Computed values

Q: What does HSE06 give for Zn8Se7S (#216) (carriers: both)?
A: The HSE06 electron effective mass along the lightest direction is 0.15 m₀, the largest principal electron effective mass (HSE06) is 0.15 m₀, the assured electron DOS mass m_de calculated with the HSE06 hybrid functional is 0.15 m₀, the HSE06 conduction-band complexity factor is 1, the assured electron complexity factor (HSE06) is 1 and the HSE06 minimum direct CB1–CB2 splitting near the CBM is 1.15 eV.

Task: estimate the HSE06 result for thallium bismuth ditelluride (#166) (carriers: electrons).
Answer: HSE06 electron effective mass along the lightest direction 0.11 m₀, largest principal electron effective mass (HSE06) 0.36 m₀, assured electron DOS mass m_de calculated with the HSE06 hybrid functional 0.19 m₀, HSE06 conduction-band complexity factor 1.7, assured electron complexity factor (HSE06) 1.4 and HSE06 minimum direct CB1–CB2 splitting near the CBM 1.27 eV